First-principles data

| compound | system | functional | mean separation of the defect's fluorine atom from 2 neighbouring silicon atoms [Å] |
|---|---|---|---|
| sinoite (Si<sub>2</sub>N<sub>2</sub>O) | F substituting for O (F<sub>O</sub>), defect charge +1, Cs point symmetry | HSE06 at r2SCAN's lattice | 1.787 |
| 4H-SiC | F substituting for C (F<sub>C</sub>), polytype 4H, total charge Q = +1, local symmetry Cs | HSE06 at r2SCAN's lattice | 1.789 |